RaMgS2 (Pmmn)
functional: r2SCAN+rVV10
electron effective mass: 0.47 electron masses

SrMgCu2H6 (C2/c)
functional: r2SCAN meta-GGA
electron effective mass: 0.34 electron masses

Mg3InGaO6 (R3m)
functional: r2SCAN meta-GGA
electron effective mass: 0.33 electron masses

NaBa3NpO6 (R-3c)
functional: r2SCAN meta-GGA
electron effective mass: 20.00 electron masses

YF3 (P63/m)
functional: r2SCAN meta-GGA
electron effective mass: 2.10 electron masses

HgNiF2 (Fdd2)
functional: r2SCAN+U
electron effective mass: 1.40 electron masses

BiOF (Pbcm)
functional: r2SCAN meta-GGA
electron effective mass: 0.52 electron masses

RbK2OF (P21/m)
functional: r2SCAN meta-GGA
electron effective mass: 0.57 electron masses

keatite (SiO2)
functional: r2SCAN meta-GGA
electron effective mass: 0.54 electron masses
expt.: SiO2 (amorphous): electron mass 0.5 m_e (film, tunnelling effective mass, thermally grown thin oxide, Fowler-Nordheim tunnelling)

AgBi2S3F (P21/m)
functional: r2SCAN meta-GGA
electron effective mass: 0.46 electron masses

ThOI (R-3m)
functional: r2SCAN+rVV10
electron effective mass: 0.93 electron masses

C6H6O5S (P21/c)
functional: r2SCAN+rVV10
electron effective mass: 5.40 electron masses